Calculated properties

an O vacancy holding two H in amorphous In-Ga-Zn oxide (In:Ga:Zn = 1:4:1), mean over sites | HSE06 + transition-state theory with r2SCAN prefactors (remark: a learned potential made the glass; not checked against measurements) | log10 hopping rate [s⁻¹], easiest (lowest-E<sub>a</sub>) H hop among metals, charge 0, 100 °C: 1.3
Me-amd* + SiCl<sub>2</sub>* formation from SiCl<sub>2</sub>N(C(CH<sub>3</sub>)(NCH<sub>3</sub>))(CH<sub>3</sub>)* on (110)-oriented, Co/Si-terminated CoSi<sub>2</sub>, Me-amd: N,N'-dimethylacetamidinate | RPBE//rev-vdW-DF2 (remark: not checked against measurements) | ΔE<sub>rxn</sub> (species adsorbed separately): -0.58 eV
a free-standing (101) film of 6 cation layers cut from tetragonal (P42/nmc) ZrO2, indexed on a 3.6 × 3.6 × 5.2 Å cell, bare, doped with 1 Al for Zr and 1 F for O per 45 Å² cell, dopants in the middle layers | PBEsol on r2SCAN+rVV10 geometries (remark: not checked against measurements) | ΔE<sub>sol</sub> per Al dopant, α-Al2O3 + HF → m-ZrO<sub>2</sub> + H<sub>2</sub>O: 0.234 eV per Al | vacuum-level step change abs(ΔE<sub>vac</sub>(doped) − ΔE<sub>vac</sub>(undoped)): 0.04 eV
initially clean, unterminated 4H-SiC(11-20) after adsorbing 18.6 nm⁻² of H, reaction 1/2 H2(g) → H(surface), 1.07 nm² cell | RPBE//r2SCAN+rVV10 (remark: r2SCAN+rVV10 missed its lab check on metals; a rebuilt layer, which a real surface needn't reach) | ΔE<sub>r</sub> averaged over coverage from 0 to this value: -0.85 eV | coverage-averaged reaction energy, 14.9 nm⁻² → this coverage: 0.18 eV
Al3Ir (space group P63/mmc), free-standing 0.43 nm thick (11-20) film, 2 atomic layers | RPBE on rescaled r2SCAN geometries (remark: not checked against measurements) | energy ΔE above the bulk crystalline phase (T = 0 K): 0.573 eV/atom | surface excess energy based on nominal area at 0 K: 1.25 J/m²
Sn at the Σ3 (112)[1-10] symmetric tilt grain boundary in bcc W, one solute atom per 0.74 nm² | r2SCAN (remark: this method missed its lab check) | segregation energy at the most stable site, relative to a substitutional site in bulk W (negative = favorable segregation): -0.46 eV
alpha-Al<sub>2</sub>O<sub>3</sub>, Co atom occupying an Al lattice site, net spin 2 μB at charge 0 and 3 μB at charge -1, in a metastable form at charge 0 | r2SCAN (remark: a lower electronic state was found; this method missed its lab check) | acceptor ionization energy (0/-1): 2.30 eV | E<sub>CBM</sub> - E(0/-1): 4.85 eV
cubic ordered ZnSe<sub>0.25</sub>S<sub>0.75</sub> (space group #215), As atom occupying a Zn lattice site, an ordered alloy | HSE06 | lowest charge state that is stable: -1 e
a-InGaZnO<sub>4</sub> (low density, 4.75 g/cc), Zn atom (bonded to 4 O; 2.43 Å from the defect) at an O vacancy holding one H (charge -1; as H on metal; the missing O was bonded to 2 In, 1 Ga and 1 Zn; nearest metals In at 1.7 Å, Ga at 2.0 Å, In at 2.4 Å, Zn at 2.7 Å and Zn at 3.4 Å) | HSE06 on r2SCAN geometries (remark: such values missed their lab check; a learned potential made the glass; it may ionize in a larger cell; metals trap two of the electrons, and in HSE06 such forms are almost never as stable as charge +1) | ⁶⁷Zn NQCC (C_Q): 25.7 MHz
In-Zn-O in the amorphous phase (In:Zn at. ratio 2:1), O atom (bonded to 3 In and 1 Zn; 2.78 Å from the defect) at an O vacancy (charge +2; the missing O was bonded to 2 In and 2 Zn; nearest metals Zn at 2.1 Å, In at 2.4 Å, Zn at 2.5 Å, In at 2.7 Å and In at 3.2 Å) | LAK on r2SCAN geometries (remark: such values missed their lab check; a learned potential made the glass; the sign means little, as η is near 1) | ¹⁷O quadrupole coupling constant (C_Q): 2.02 MHz
the aqueous cleavage of the P-O bond of PO(OH)2-OPO(OH)2 (a cluster model of phosphosilicate glass) by HF, 3 further explicit waters, etchant at 1 mol/L, an alternative to the lowest path found, associative path | LC-ωPBE-D3(BJ)/SMD//B3LYP-D4 (remark: this method missed its lab check; rough, as a constrained structure stands in for a saddle) | Δ‡G at 25 °C (greatest increase from the reactants or any preceding local minimum): 92.8 kJ/mol
cleavage of the Si-N bond in Si(NH<sub>2</sub>)<sub>2</sub>(OH)-NH<sub>2</sub> (Si3N4 cluster model) by aqueous HF in the presence of HCl, 3 further explicit waters, etchant at 1 mol/L, its parts already together, associative path | ωB97M-V/SMD//B3LYP-D4 (remark: this method missed its lab check) | relative electronic energy of intermediate 3 (adduct, separated reactants as zero): -189.8 kJ/mol | electronic energy of the fourth transition state relative to the separated reactants (Si-F forms): -171.0 kJ/mol | electronic energy of INT4 (adduct) relative to the separated reactants: -266.4 kJ/mol | electronic energy of TS5 (Si–N bond cleavage) relative to the separated reactants: -220.2 kJ/mol | relative electronic energy of the product complex (separated reactants set to zero): -251.6 kJ/mol
β-Si<sub>3</sub>N<sub>4</sub>, P-Ge pair (P<sub>Si</sub>–Ge<sub>Si</sub>), net spin 1 μB at charge -2 and 0 μB at charge -3 | r2SCAN (remark: it has rearranged away from the named sites; one charge is never the lowest (negative U); the pair isn't bound at some charges; such barriers missed their lab check, and real ones can be far lower) | classical electron trapping barrier from configuration-coordinate potential energy curves, defect charge -2 before capture: 0.03 eV | Marcus barrier for electron capture in charge state -2: 0.02 eV | nonradiative hole capture barrier in the Marcus approximation, charge state -3 before capture: 1.49 eV
In-Ga-O in the amorphous phase (In:Ga at. ratio 1:5), O atom (bonded to 1 In and 2 Ga; 3.18 Å from the defect) at an O vacancy (charge +2; the missing O was bonded to 2 In and 2 Ga; nearest metals Ga at 1.7 Å, Ga at 2.2 Å, In at 2.5 Å, In at 2.9 Å and Ga at 3.1 Å) | LAK on r2SCAN geometries (remark: such values missed their lab check; a learned potential made the glass; includes a lasting rearrangement of the glass) | ¹⁷O quadrupole coupling constant (C_Q): 5.94 MHz
isolated system of two neutral lutetium atoms, lowest electronic state found, the interaction energy over the bare nuclei's repulsion | scalar-relativistic r2SCAN (remark: not checked against measurements) | screening function at r = 1.5 Å: 0.000519 | screening function at r = 1.6 Å: 0.000360 | screening function at r = 1.8 Å: 0.000175 | screening function at r = 2 Å: 7.92e-05 | screening function at r = 2.2 Å: 2.37e-05 | screening function at r = 2.4 Å: -1.12e-05
exchange reaction TaF<sub>5</sub>(g) + GeH<sub>4</sub>(g) → TaHF<sub>4</sub>(g) + GeH<sub>3</sub>F(g) | ωB97X-D3(BJ) | entropy change of the reaction at 298 K and 1 bar: 24.8 J/(mol K) | ZPE contribution to the enthalpy of reaction: 2.5 kJ/mol
rutile TiO<sub>2</sub> (space group #136), Au atom occupying a Ti lattice site, net spin 1 μB at charge 0 and 0 μB at charge -1, in a metastable form at charge 0 and -1 | HSE06 (remark: one charge is never the lowest (negative U); depends on the cell's size; a lower state was found; such energies were too low in their lab check) | vertical emission energy for radiative capture of an electron by the defect in charge state 0: 0.90 eV | vertical photoionization energy for electron emission from charge state -1: 2.66 eV
amorphous Ga<sub>2</sub>O<sub>3</sub>, Ga atom (bonded to 4 O; 2.66 Å from the defect) at interstitial H (charge -1; as a hydroxyl; nearest metals Ga at 2.4 Å, Ga at 2.5 Å, Ga at 2.7 Å, Ga at 2.7 Å and Ga at 2.8 Å) | r2SCAN (remark: not checked against measurements; a learned potential made the glass; metals trap two of the electrons; without the cell's charged background, about 0.2 eV higher per unit of positive charge; with the core hole its sign may differ) | initial-state ΔBE(Ga 1s) vs. the Ga mean in the defect-free film: 0.25 eV | initial-state Ga 1s core-level binding energy shift relative to the same atom in the defect-free structure: 0.14 eV
GaN, P-Fe pair (P<sub>N</sub>–Fe<sub>Ga</sub>), charge -1, spin 2, about Cs symmetry, nucleus: Ga with 4 N at 1.90 to 1.96 Å, 3.22 Å from the atom with the most spin, mean of 2 alike | HSE06 (remark: the isotropic part lacks core polarization) | gallium-69 contact hyperfine constant: 10.3 MHz | b(⁶⁹Ga) (axial hf term, A∥ = a + 2b): 0.73 MHz
pristine (001) facet of monoclinic-phase HfO<sub>2</sub>, ordered monolayer of the phosphonic acid C6H2F5O3P (R-PO(OH)2 → RPO3H* + H*, R = pentafluorophenyl, H* on a surface anion) | optB88-vdW on rev-vdW-DF2 geometries (remark: this kind of calculation missed its lab check; at one density or more, protons moved, so the layer isn't quite the equation's product; at one density or more, includes a rearrangement of the surface; at one density or more, the reference surface relaxed to a lower form) | most stable coverage by energy per molecule (among 1.9, 2.53 and 3.79): 1.90 molecules/nm²
gas-phase ligand exchange Ti(CH3)Cl3 + Al(N(CH3)2)3 → Ti(N(CH3)2)Cl3 + Al(N(CH3)2)2(CH3) | ωB97X-D3(BJ) | singlet TS entropy relative to isolated reactants (T = 298 K, p = 1 bar): -223.4 J/(mol K) | ΔE<sub>ZPE</sub> (singlet TS minus separated reactants): 12.2 kJ/mol
HCOO adsorbed on Ru(10-15) precovered with 1.2 dmpd per nm², 1.69 nm² cell, dmpd: 2,4-dimethylpentadienyl | rev-vdW-DF2 (remark: this method missed its lab check on clean surfaces) | reaction energy to form it from the gases H<sub>2</sub>O, CH<sub>4</sub> and H<sub>2</sub>: 0.11 eV
Mg3CdTe4 (space group P-43m), Ge on Mg's site, an ordered alloy, in the growth that favours it most, with chemical potentials relative to the elements of 0 eV for Ge and -1.92 eV for Mg | r2SCAN+rVV10 with HSE06 band edges (remark: not checked against measurements) | formation energy in the +2 charge state with the Fermi level at the valence band maximum: -0.86 eV | formation energy in the +1 charge state with the Fermi level at the valence band maximum: -0.18 eV | formation energy in the 0 charge state with the Fermi level at the valence band maximum: 0.96 eV | formation energy in the -1 charge state with the Fermi level at the valence band maximum: 3.83 eV | formation energy in the -2 charge state with the Fermi level at the valence band maximum: 7.03 eV | formation energy ΔE<sub>f</sub> with the Fermi level at the center of the bandgap: 0.96 eV
thermal ALD of Mo on Mo(111) from MoO2Br2, then B2H6, doses: 10 Pa for 2 s then 100 Pa for 10 s, with 5 s purges | a mean-field microkinetic model on rev-vdW-DF2 (worse than guessing on published processes) (remark: this model missed its lab check; a real surface may go on oxidising; saturation is unsure, as dense layers rebuild the surface; no growth of Mo, with solid B6O favoured; that may be false, as this functional puts deposition too far uphill) | net Mo gain per ALD cycle at a substrate temperature of 100 °C: 0.00 atoms/nm² | net Mo gain per ALD cycle at a substrate temperature of 200 °C: 0.00 atoms/nm²